First-principles data

According to DFT (r2SCAN), the (1 0 0) cubic ZrOs surface (Pm-3m, cubic) has a surface energy σ of 2.69 J/m2.